{"compound": "Bi2Sb2STe5", "space_group": "No. 10", "method": "HSE06+D3", "shortest Bi nearest-neighbour distance [Å]": 3.027, "distance from bismuth to the furthest atom in its first coordination sphere [Å]": 3.173}
{"compound": "alpha-Bi2O3", "space_group": "P21/c", "method": "DFT (r2SCAN)", "shortest Bi nearest-neighbour distance [Å]": 2.134, "distance from bismuth to the furthest atom in its first coordination sphere [Å]": 2.809}
{"compound": "AgZnBi", "space_group": "C2/m", "method": "DFT (r2SCAN)", "shortest Bi nearest-neighbour distance [Å]": 2.881, "distance from bismuth to the furthest atom in its first coordination sphere [Å]": 3.834}